DFT results

V_O + SH complex near the a-HfO₂/a-In₂O₃ interface, d_int = 0.6 Å (in a-In₂O₃, from interface #1) by HISS (remark: one site in one model; the glass itself may hold the carrier; the passivant doesn't stay bonded at the defect; includes a wider rearrangement of the stack; the same calculation in HSE06 missed its lab check) => thermodynamic transition level ε(+3/+1) relative to the valence band maximum of amorphous In₂O₃ 2.29 eV